formula & symmetry & case & theory & remark & result \\
\hline
AlHfPt & No. 189 & palladium-on-platinum substitution (next to 3 Al and 6 Hf), 1 in 9 & rMS-RPBEl & doubtful: it includes the strain energy of another functional's geometry & substitution energy 0.91 eV \\
BaO$_{6}$SbTa & No. 149 & - & GGA-PBEsol & - & electron effective mass 0.56 m0 \\
α-YSF & P4/nmm & As substituting for S, 1 in 8 & r2SCAN+rVV10 & - & substitution energy 3.57 eV \\
Cd$_{6}$S$_{5}$Se & No. 21 & - & AM05 & - & E$_{f}$ -0.60 eV atom⁻¹ \\
BaCaGa$_{2}$Si$_{2}$ & No. 194 & neutral silicon on the gallium site, 36-atom cell & rev-vdW-DF2 & - & density of electronic states g(E) within roughly 0.4 eV on either side of the Fermi level 0.373 states/eV per atom \\
TlSe-type GaInSe$_{2}$ & - & mercury-on-gallium substitution, 1 in 8 & TASK & - & density of electronic states g(E) within roughly 0.4 eV on either side of the Fermi level 0.200 states/eV per atom \\
Mg$_{2}$N$_{4}$SiTi & No. 31 & neutral vacant silicon site, 32-atom cell & MVS & - & cell spin magnetic moment 3.996 μB; maximum local spin moment 0.571 μB \\
ScTaN2 & P63/mmc & Y substituting for Sc, 1 in 8 & SevenNet-l3i5 (machine-learned potential) & - & substitution energy 1.17 eV \\
Al$_{3}$Ir$_{2}$La(110) slab & No. 63 & 12.3 Å film & GGA-PBEsol & - & density of electronic states g(E) within roughly 0.2 eV on either side of the Fermi level 0.554 states/eV per atom \\
In$_{3}$ScZr$_{3}$ & No. 176 & - & GGA-PBEsol & - & E$_{f}$ -0.29 eV atom⁻¹ \\
CoNi$_{3}$PtRh$_{3}$ & No. 25 & - & GGA-PBEsol & - & volume per atom 12.3 A^3/atom \\
K2MgSnTe4 & I-42m & neutral Mg vacancy, 32-atom cell & DFT-LDA & - & maximum local spin moment 0.000 μB \\